compound; symmetry; theory; result
FeIr2Zn; No. 12; DFT-r2SCAN; "Fe-site μ_spin magnitude (incl. SOC) 3.20 μB; Ir-site μ_spin magnitude (incl. SOC) 0.32 μB; total spin magnetic moment with spin-orbit coupling 3.75 μB per formula unit"
Sc3O; No. 193; DFT-r2SCAN; atomic volume 18.3 Å³/atom